We ran DFT-r2SCAN on Sr2BN2H [Pnma] and found that its number of 2p electrons per boron atom in filled states is 1.6, its boron 2p band centre (filled states only, valence band top at zero) is -2.96 eV, its number of 2p electrons per nitrogen atom in filled states is 4.4, its nitrogen 2p band centre (filled states only, valence band top at zero) is -2.12 eV, its number of 1s electrons per hydrogen atom in filled states is 1.6 and its hydrogen 1s band centre (filled states only, valence band top at zero) is -1.74 eV. When RhNiCa2Ge2 [#115] is calculated with DFT-r2SCAN, the magnetic moment per atom is 0.1 μB per atom.